Formula & Functional & Initial-state Ti-Cl bond length for the ligand that is lost [Å] & Total Mayer-Wiberg bond order to the leaving ligand & Relaxed bond stiffness (inverse compliance) of the bond being cleaved [N/m] & Bader charge of the leaving ligand in the reactant [e] & non-ZPE-corrected dissociation energy to fragments in their unrelaxed geometries [kJ/mol] \\
\hline
gas-phase reaction TiCl(NH2)3 → Ti(NH2)3 + Cl & PBE0-D3(BJ) & 2.238 & 0.84 & 209 & -0.66 & 491 \\
gas-phase reaction TiHCl3 → TiHCl2 + Cl & PBE0-D3(BJ) & 2.163 & 1.07 & 265 & -0.54 & 432 \\